{"formula": "Zn adatom on Ru(0001) precovered with 11.8 O atoms per nm²", "case": "1.02 nm² of surface per periodic cell", "xc": "rev-vdW-DF2", "q_Bader(ads) [e]": 0.55, "work-function difference between the surface with and without the adsorbate [eV]": -0.80, "largest harmonic frequency of the adsorbed species [cm^-1]": 123}